DFT results

Task: estimate the PBEsol Born charges result for the cell's unreacted C-H bonds (12, held in place) around the step C-H* + SiMe3(NMe2) → C-SiMe3* + HNMe2 on diamond (111) face with all top-layer carbon atoms singly terminated by hydrogen (slab model with a cell area of 0.9 nm²) (remark: not checked against measurements; rough, from few k-points).
Answer: summed IR stretch intensity (before the step, E ⊥ surface) 153 km/mol

Q: What does ωB97M-V//ωB97X-D3(BJ) give for the gas-phase dissociation Fe(NO) → Fe + NO (remark: not checked against measurements; a ground state's spin is unsure; spin-contaminated)?
A: The bond strength (BDE, 0 K) is 0.79 eV.

Task: estimate the a mean-field microkinetic model on optB88-vdW//rev-vdW-DF2 (worse than guessing on published processes) result for thermal ALD of Al3Sc on Al/Sc-terminated Al3Sc(111) from ScCp3, then Al(N(CH3)2)3, then H2 (doses: 10 Pa for 2 s then 100 Pa for 10 s then 100 Pa for 10 s, with 5 s purges) (remark: this model missed its lab check; the precursor already loosens a ligand as it lands; the model has no sink for the precursor's carbon, so any that stays limits growth; saturation is unsure, as dense layers rebuild the surface; no growth of Al3Sc, with solid ScN favoured; that may be false, as this functional puts deposition too far uphill; not yet steady).
Answer: net growth per cycle (GPC) of Al at 300 °C 0.00 atoms/nm², net growth per cycle (GPC) of Sc at 300 °C 0.010 atoms/nm², net growth per cycle (GPC) of Al at 400 °C 0.00 atoms/nm² and net growth per cycle (GPC) of Sc at 400 °C 0.021 atoms/nm²

Task: estimate the transition-state theory on CCSD(T)//ωB97M-V with Lindemann falloff result for the gas-phase reaction CH3CH(CH3)NCCH2 → CH3CHCH2 + CH2CNH (remark: the same calculation in ωB97M-V missed its lab check on main-group rates).
Answer: log10 of the pressure-dependent rate constant in s⁻¹ at 300 °C and 100 Pa of N2 -10.9

Task: estimate the GGA-PBEsol result for a Co atom occupying an Al lattice site (Co_{Al}) in AlIr in Pm-3m (remark: not checked against measurements).
Answer: formation energy relative to the most stable Co site in the extreme Ir-rich limit, where a native defect has zero formation energy 0.54 eV, formation energy relative to the most stable Co site in the extreme Al-rich limit, where a native defect has zero formation energy 0.87 eV and E_f − E_f,min for Co sites at mid-range chemical potentials 0.71 eV

Q: What does RPBE + defect scattering theory give for Y on the Si site (Y_{Si}) in YSi (yttrium monosilicide) in Cmcm (remark: not checked against measurements)?
A: The isotropic average of the dilute-limit defect resistivity per at.% is 110 μΩ cm per at.%.

Task: estimate the rev-vdW-DF2//r2SCAN+rVV10 result for the reaction Pb (adatom) + Ge (top layer) → Pb (top layer) + Ge (adatom) (incorporation of an adatom) on bare germanium (001) wafer surface, 2×1 reconstructed (2.56 nm² simulation cell) (remark: not checked against measurements).
Answer: incorporation energy (negative if favorable) 0.19 eV

Task: estimate the r²SCAN result for P on O's site in monoclinic HfO2 in P21/c (on the O site with 3 Hf neighbours at a mean 2.08 Å, net spin 1 μB at charge +6 and 0 μB at charge +5, in a metastable form at charge +5) (remark: it has rearranged away from the named sites; one charge is never the lowest (negative U); an unsure charge correction; one vibration describes it poorly; from an extrapolated curve; such barriers missed their lab check, and real ones can be far lower).
Answer: E_b (Marcus), electron capture, q = +6 0.51 eV

Q: What does HSE06 on r2SCAN geometries give for an O atom (bonded to 2 In, 1 Ga and 1 Zn; 3.13 Å from the defect) at an O vacancy (charge 0; the missing O was bonded to 3 In and 1 Ga; nearest metals In at 1.7 Å, In at 2.2 Å, Ga at 2.2 Å, In at 2.3 Å and Ga at 3.5 Å) in InGaZnO4 (amorphous) (remark: such values missed their lab check; a learned potential made the glass; it may ionize in a larger cell)?
A: The nuclear quadrupole coupling constant C_Q of ¹⁷O is 1.14 MHz.

Q: What does detailed balance with unit sticking on r2SCAN+rVV10//rev-vdW-DF2 give for RuOF2 adsorbed on Ru(0001) (remark: the same calculation in rev-vdW-DF2 missed its lab check on binding energies; may be bound too weakly, as this method favours another spin; some starts fell apart, so it may be short-lived)?
A: The desorption rate constant at 200 °C, log10(k/s⁻¹) is -30.9, the desorption rate constant at 300 °C, log10(k/s⁻¹) is -22.4 and the desorption rate constant at 400 °C, log10(k/s⁻¹) is -16.5.

Q: What does r2SCAN on r2SCAN+rVV10 geometries give for the 2H polytype of MoTe2 (P63/mmc) with tantalum replacing 12.5% of the molybdenum (1.6×10²¹ dopant atoms per cm³) (bulk layered compound, periodic impurities in the neutral charge state, lattice vectors from r2SCAN+rVV10 before doping, SOC off) (remark: not checked against measurements)?
A: The energy of the conduction valley at K relative to the band edge (undoped host) is 0.139 eV, the change on doping in the energy of the conduction valley at K relative to the band edge is 0.032 eV, the depth of the valence valley at K below the valence band edge (undoped host) is 0.071 eV and the change on doping in the depth of the valence valley at K below the valence band edge is -0.062 eV.

Q: What does r²SCAN give for an O atom (bonded to 1 In, 1 Ga and 2 Zn; 3.73 Å from the defect) at an O vacancy (charge +2; the missing O was bonded to 2 In, 1 Ga and 1 Zn; nearest metals In at 1.9 Å, Zn at 2.0 Å, Ga at 2.4 Å, In at 2.6 Å and Zn at 3.2 Å) in amorphous In-Ga-Zn oxide (In:Ga:Zn = 1:1:4) (remark: such values missed their lab check; a learned potential made the glass)?
A: The nuclear quadrupole coupling constant C_Q of ¹⁷O is 2.90 MHz and the electric-field-gradient (EFG) asymmetry η is 0.77.

Task: estimate the scalar-relativistic CCSD(T) result for an isolated pair of neutral O and Si atoms (lowest electronic state found, head-on collision, by centre-of-mass energy) (remark: not checked against measurements).
Answer: minimum approach distance at an energy of 1 eV 1.136 angstrom, minimum approach distance at an energy of 3 eV 1.110 angstrom, minimum approach distance at an energy of 10 eV 1.041 angstrom, minimum approach distance at an energy of 30 eV 0.925 angstrom, minimum approach distance at an energy of 100 eV 0.728 angstrom and minimum approach distance at an energy of 300 eV 0.4991 angstrom

Task: estimate the PBE0-D3(BJ)/SMD//B3LYP-D4 result for the acidic hydrolysis of the Si-Si bond of SiH2(SiH3)-SiH3 (Si cluster model) by H3O⁺(aq) (with 3 extra water molecules treated explicitly, 1 mol L⁻¹ etchant, direct pathway involving no adduct) (remark: this method missed its lab check; probably too high, as the hydronium must stay beside the bond).
Answer: Gibbs free energy of activation ΔG‡ at 25 °C for the greatest climb from the reactants or any previously reached minimum 174.5 kJ mol⁻¹ and log10 of the per-bond transition state theory rate in s⁻¹ at 25 °C in 1 M etchant -17.8

Q: What does r²SCAN give for an In atom (bonded to 6 O at 2.07 to 2.36 Å) in amorphous indium gallium zinc oxide with an atomic ratio of In:Ga:Zn = 3:1:1 (defect-free, melt-quenched sample 2) (remark: such values missed their lab check, which had only other elements; a learned potential made the glass)?
A: The ¹¹⁵In nuclear quadrupole coupling constant (C_Q) is 207 MHz and the electric-field-gradient (EFG) asymmetry η is 0.57.

Q: What does transition-state theory on r2SCAN+rVV10 give for the reaction Si(nPr)Cl3 → SiC3H7Cl2* + Cl* (Si(nPr)Cl3 = trichloro(propyl)silane) on bare (111) face of copper (0.88 nm² slab cell, gas phase at 10 Pa) (remark: this method missed its lab check on sticking probabilities; with estimated vibrations)?
A: The log10 of the prefactor of the reaction from the adsorbed state in s⁻¹ at 250 °C is 12.8 and the log10 k_fwd (k_fwd in s⁻¹, adsorbed reactant) at 250 °C is 3.1.

Task: estimate the r2SCAN with HSE06 band edges + a hydrogenic model with r2SCAN's band mass result for a W atom occupying a Ti lattice site (W_{Ti}) in cubic strontium titanate (remark: spin-orbit coupling matters here, and is left out; less sure for a partly filled d or f shell; the host's gap is unsure).
Answer: E(+1/+2) - E_VBM 3.33 eV, E_CBM - E(+1/+2) 0.00 eV, E(0/+1) - E_VBM 3.33 eV and E_CBM - E(0/+1) 0.00 eV

Task: estimate the RPBE//rev-vdW-DF2 result for the H adatom layer on the Si/Ti-terminated TiSi2(131) slab (Strukturbericht C54, bulk lattice parameters a < b < c) (periodic surface cell of 1.11 square nanometres) (remark: not checked against measurements).
Answer: E_form per adsorbate (mean, 16.3 nm⁻², H2(g) reference) -0.02 eV

Task: estimate the scalar-relativistic MP2 result for the rubidium–antimony neutral-atom pair in isolation (head-on impact, CM-frame energies, lowest electronic state obtained) (remark: not checked against measurements).
Answer: minimum approach distance at an energy of 1 eV 2.515 angstrom, minimum approach distance at an energy of 3 eV 2.230 angstrom, minimum approach distance at an energy of 10 eV 1.865 angstrom, minimum approach distance at an energy of 30 eV 1.555 angstrom, minimum approach distance at an energy of 100 eV 1.223 angstrom and minimum approach distance at an energy of 300 eV 0.943 angstrom

Q: What does PBE0-D3(BJ)/SMD//B3LYP-D4 give for the solution-phase reaction NH2OH + Si(OH)(NHSiH3)3 → Si(OH)(ONH2)(NHSiH3)2 + SiH3(NH2) (solvent: water) (1 mol dm⁻³ in pure water, undissociated forms, no explicit solvent) (remark: checked against only a few measurements)?
A: The Gibbs free energy change for the reaction at 25 °C is -19.3 kJ mol⁻¹.

Q: What does CCSD(T)//PBE0-D3(BJ) give for the gas-phase reaction MoF6 + H2O → MoF5(OH) + HF (remark: not checked against measurements; the barrier from the reactants' complex may be much higher)?
A: The H_TS − ΣH(separated reactants) at 298 K, one step is 62.5 kJ mol⁻¹.

Task: estimate the B3LYP-D4/C-PCM with no outer waters result for the [Ge(C2O4)(OH)4]²⁻ dianion in the aqueous phase (octahedral, singlet, ligand bound by 2 carboxyl O; ligand, in any protonation state: oxalate).
Answer: Ge–O coordination distance for the bound carboxyl group 2.045 angstrom, d_min(Ge–OH) 1.861 angstrom and largest Ge–O(hydroxido) bond distance 1.873 angstrom

Q: What does r2SCAN with a full core hole give for an O atom (neighbours Ga at 1.87 Å (which has 4 O), Zn at 1.97 Å (4 O), Zn at 1.97 Å (4 O), Zn at 2.25 Å (5 O)) in amorphous indium gallium zinc oxide with an atomic ratio of In:Ga:Zn = 1:3:6 (undefected host, quenched structure no. 2, broadening width 1 eV, energies corrected to reproduce the experimental peak in ZnO) (remark: such values missed their lab check; a learned potential made the glass)?
A: The O K-edge absorption threshold (taken at a cross-section of 0.25 Mb) is 532.28 eV, the center of mass of the O K-edge XAS spectrum between 528 and 548 eV is 538.62 eV, the oxygen K-edge absorption peak energy (1st of 3 peaks) is 535.1 eV, the O K-edge photoabsorption peak location (no. 2 of 3) is 537.2 eV and the E_peak (O K-edge absorption, peak 3 of 3) is 541.8 eV.

Q: What does rev-vdW-DF2 give for the sublimation 1/2 Al2(tBu)2(NEtMe)2Cl2(s) → AlC7ClH17N(g) (molecular solid, space group: P-421c, formula units per primitive cell: 4) (remark: this method missed its lab check on differences between like compounds; this functional's sublimation energies depend on the pseudopotentials)?
A: The E_sub (no ZPE or thermal corrections) is 182.0 kJ mol⁻¹ and the Δ_subH at 298 K (approximated by static Δ_subE − 2RT) is 177.1 kJ mol⁻¹.